DFT results

Q: What does HSE06 hybrid DFT give for the (100) surface of TaNb2Mo3 (space group Cmm2) (9.6 Å film)?
A: The E_vac − EF is 3.6 eV.

Task: estimate the r²SCAN+rVV10+SOC result for the Sc2PdAg (110) surface (space group Fm-3m, no. 225) (9.4 Å thick layer).
Answer: density of states N(E) averaged over approximately EF ± 0.2 eV 0.857 states/eV per atom

Task: estimate the r²SCAN+rVV10 result for the (100) surface of HfMn2P2 (space group I4/mmm) (7.6 Å film) (remark: doubtful: the run may have ended in a false, metastable or unconverged electronic or spin state).
Answer: net spin moment 1.1 μB per atom

Task: estimate the r²SCAN+D3(BJ)-ATM result for a sheet of TaTe2.
Answer: E_vac − EF 5.0 eV

Task: estimate the vdW-DF-cx result for BaCa3La2N4 (space group Pm, no. 6).
Answer: calculated energy band gap 0.0 eV

Task: estimate the HSE06 hybrid DFT result for a germanium-on-antimony substitution (GeSb) in Hf2CSb (space group R-3m, no. 166) (1 out of 7).
Answer: density of states N(E) averaged over approximately EF ± 0.4 eV 0.417 states/eV per atom

Task: estimate the optB88-vdW result for the PtSnTe (100) surface (space group Pca21, no. 29) (9.7 Å thick layer).
Answer: E_vac − EF 4.6 eV

Task: estimate the r2SCAN meta-GGA result for ZrPtSi2 (space group Cmcm, no. 63).
Answer: density of states N(E) averaged over approximately EF ± 0.2 eV 0.173 states/eV per atom

Task: estimate the DFT (PBEsol) result for the (11-20) surface of Ga2Al2NP3 (space group R3m) (3.7 Å film).
Answer: surface energy per unit area 0.5 J m-2

Task: estimate the HSE06 hybrid DFT result for Mn3Co (space group Fm-3m, no. 225).
Answer: calculated energy band gap 0.0 eV

Q: What does BEEF-vdW give for MoIr2Co (space group Amm2, no. 38)?
A: The density of states N(E) averaged over approximately EF ± 0.4 eV is 0.748 states/eV per atom, the spin polarization near the Fermi level is 2.76 % and the highest spin magnetic moment among all atomic sites is 0.705 μB.

Q: What does PET-OMat-S (machine-learned potential) give for Hf2Ni2AlAs (space group I-42d)?
A: The compression modulus is 140 GPa.